formula & system & theory & remark & quadrupole coupling C_Q of ¹⁷O [MHz] & field-gradient asymmetry η \\
\hline
underdense amorphous InGaZnO4 of density 4.75 g/cm³ & O atom (of a hydroxyl; neighbours Zn at 2.02 Å (which has 4 O), Zn at 2.16 Å (5 O), In at 2.31 Å (3 O); H at 0.966 Å; 0.97 Å from the defect) at interstitial H (charge -1; as a hydroxyl; nearest metals Zn at 2.6 Å, Zn at 2.6 Å, In at 2.7 Å, Ga at 2.8 Å and Ga at 3.1 Å) & DFT-r2SCAN & such values missed their lab check; a learned potential made the glass; metals trap two of the electrons, and in HSE06 such forms are almost never as stable as charge +1 & -6.62 & 0.71 \\